## ordered MgPbSe0.5Te1.5 [P-4m2, no. 115]
DFT-PBEsol results
volume: 38 Å³ per atom

## ordered Ta0.5Nb0.5N [P-6, no. 174]
DFT-r2SCAN results
volume: 11 Å³ per atom

## ordered AlP0.25As0.5Sb0.25 [P-42m, no. 111]
GAM results
volume: 25 Å³ per atom

## ordered ZnS0.2Te0.8 [Imm2, no. 44]
SCAN+rVV10 results
remark: doubtful: the cell isn't fully relaxed
volume: 26 Å³ per atom

## ordered In0.25Ga0.5Al0.25Sb0.25As0.75 [Amm2, no. 38]
PET-MAD-S 1.6 (machine-learned potential) results
volume: 26 Å³ per atom

## ordered HgS0.5Te0.5 [P-4m2, no. 115], biaxial ε∥ = +3%, (001) plane
DFT-PBEsol results
volume: 30 Å³ per atom

## Cd1 Cs1 F6 Y1 [P312, no. 149]
DFT-r2SCAN results
volume: 22 Å³ per atom

## F5 In1 Ti1 [Imm2, no. 44]
r2SCAN+SOC results
volume: 19 Å³ per atom

## ordered Mg0.5Cd0.5Se [R3m, no. 160]
SOGGA results
volume: 27 Å³ per atom

## Be1 Cd2 S1 Te2 [P63mc, no. 186]
PET-OMat-S+D3(BJ) (machine-learned potential) results
volume: 27 Å³ per atom

## H6 Na1 Rb5 [P-62m, no. 189]
DFT (LDA) results
volume: 22 Å³ per atom

## Bi1 Na2 O6 Ta1 [R3, no. 146], biaxial ε∥ = +0.8%, (0001) plane
rev-vdW-DF2 results
volume: 13 Å³ per atom